Computed values

Compound, Symmetry, System, Functional, Remark, Result
monoclinic TaWS3Se, "Pm, #6", "2D sheet, 3 layers", rev-vdW-DF2, doubtful, work function Φ 5.71 eV
rhombohedral Ru3PtAl4, "R-3m, #166", "neutral antisite Al on the Ru sublattice (AlRu) (8-fold site), 32-atom cell, from the pure elements", HSE06, doubtful: it includes the strain energy of another functional's geometry, defect formation energy 1.10 eV
cubic Pd3S4, "Fd-3m, #227", "neutral antisite S on the Pd sublattice (SPd) (6-fold site), 56-atom cell, S-rich", PET-MAD-S 1.6 (machine-learned potential), -, defect formation energy 1.41 eV
tetragonal InSn3, "I4/mmm, #139", "Ge substituting for In (GeIn), 1 in 8", r2SCAN, -, substitution energy E_sub 0.61 eV
CaHI, -, "Sr substituting for Ca in a sheet, 25% Sr", HSE06, -, E_vac − E_VBM 7.19 eV
beta-SrHN(010) surface, -, 9.7 Å film, vdW-DF-cx, -, theoretical bandgap 0.93 eV
SrCa2Al, P4/mmm, "neutral Sr-on-Ca antisite, 32-atom cell", r2SCAN, -, average DOS within approximately ±0.4 eV of the Fermi level 0.854 states/eV per atom
tetragonal TaNb3Ru4(110) surface, "P4/mmm, #123", 4.3 Å film, HSE12s, -, theoretical bandgap 0.00 eV
tetragonal MnPt7Ge2Bi2, "I4/mmm, #139", "neutral interstitial N (N_{i}), 24-atom cell", r2SCAN, -, average DOS within approximately ±0.4 eV of the Fermi level 0.443 states/eV per atom; spin polarisation in the vicinity of the Fermi level 8.61 %; cell spin magnetic moment 8.431 μB; maximum local spin moment 4.178 μB
trigonal InAl2As2Sb, "P3m1, #156", "Se substituting for As (SeAs) (site 3 of 4), 1 in 12", r2SCAN, -, a-axis length 4.219 angstrom; unit cell dimension c 20.89 angstrom; mean distance between the dopant and its 4 nearest neighbours 2.626 angstrom; atomic volume change ΔΩ/Ω_0 0.668 %
ScCu4ZnAl2, P4/mmm, "Sn substituting for Al (8-fold site), 1 in 8", r2SCAN, -, a-axis length 4.191 angstrom; unit cell dimension c 6.410 angstrom; mean distance between the dopant and its 8 nearest neighbours 2.656 angstrom; atomic volume change ΔΩ/Ω_0 1.796 %
Li4Ti4Pt4Al3Ga, I4mm, -, r2SCAN, -, cell volume per atom 15.1 A^3/atom
cubic thallium(I) astatide(001) surface, "Fm-3m, #225", 7.0 Å film, r2SCAN, "doubtful: the k-points may have missed a band edge, or a crossing of bands", electron affinity (EA) 2.63 eV
cubic dipalladium silicide(111) surface, "Fm-3m, #225", 13.1 Å film, vdW-DF3-opt2, -, average DOS within approximately ±0.2 eV of the Fermi level 0.430 states/eV per atom
orthorhombic Zr5Sc3Si, "Fmm2, #42", -, MACE-MPA-0 (machine-learned potential), -, v_t (polycrystal) 2.609 km s⁻¹; elastic-constant Debye temperature T_D 312.0 K
monoclinic Cs5H4Br, "C2/m, #12", -, PBEsol, doubtful, m_e* 0.97 mₑ
NiNbO4, C2/m, -, HSE06, -, theoretical bandgap 0.00 eV
trigonal HfTi4Te10, "P-3m1, #164", -, r2SCAN+D3(BJ), -, average DOS within approximately ±0.4 eV of the Fermi level 0.445 states/eV per atom
Ruddlesden-Popper Sr2TiO4, I4/mmm, "(001) surface, 6.3 Å film", PBEsol, -, surface formation energy 0.73 J m-2
W2V2S5Se3, P3m1, "neutral F interstitial, 36-atom cell", r2SCAN+D3(BJ), -, average DOS within approximately ±0.4 eV of the Fermi level 0.195 states/eV per atom; spin polarisation in the vicinity of the Fermi level -44.81 %; cell spin magnetic moment 4.403 μB; maximum local spin moment 0.965 μB
tetragonal CsCuF3(100) surface, "I4/mcm, #140", 6.5 Å film, r2SCAN, -, average nearest-neighbour interatomic distance 2.063 angstrom; film thickness (nucleus to nucleus) 5.407 angstrom; minimum interatomic distance 1.808 angstrom
monoclinic hafnium disilicide, "C2/c, #15", "Ga substituting for Si (GaSi) (next to 4 Hf and 4 Si), 1 in 20", r2SCAN, -, substitution energy E_sub -0.12 eV
trigonal Ti8C3P2N3, "P-3m1, #164", "S substituting for P (SP), 16.7% S", HSE12s, -, average DOS within approximately ±0.4 eV of the Fermi level 0.234 states/eV per atom
Ni3Ti-type TiPt3, -, "Bi substituting for Pt (BiPt) (site 1 of 2), 1 in 24", r2SCAN, -, average DOS within approximately ±0.4 eV of the Fermi level 0.578 states/eV per atom
hexagonal ScTiNi, "P-62m, #189", "Nb substituting for Sc (NbSc), 1 in 9", SCAN+rVV10, -, average DOS within approximately ±0.4 eV of the Fermi level 0.834 states/eV per atom
Rh4NiZn, -, "(100) thin film, about 13 Å thick (on the ordered crystal's own axes), with Fe for the outermost Ni", HSE06, -, magnetic moment 0.99 Bohr magnetons per atom
tetragonal V5S4, "I4/m, #87", "I substituting for S (I_{S}), 1 in 12", HSE06, -, substitution energy E_sub 3.49 eV
tetragonal Pt9Zn2In, "P4/mmm, #123", "neutral Zn vacancy (VZn), 24-atom cell", HISS, -, average DOS within approximately ±0.4 eV of the Fermi level 0.576 states/eV per atom
Ba2SrAu2Zn2As4, C2/m, -, PBEsol, -, cell volume per atom 24.8 A^3/atom
orthorhombic TlCdBr3(010) surface, "Pnma, #62", 6.1 Å film, HISS, -, theoretical bandgap 4.76 eV
Lu5Rh3, P63/mcm, "neutral Lu vacancy (3-fold site), 32-atom cell", OFR2, -, average DOS within approximately ±0.4 eV of the Fermi level 0.629 states/eV per atom
cubic ZrAuZn2(110) surface, "Fm-3m, #225", 6.7 Å film, r2SCAN, -, average nearest-neighbour interatomic distance 2.713 angstrom; film thickness (nucleus to nucleus) 5.071 angstrom; minimum interatomic distance 2.650 angstrom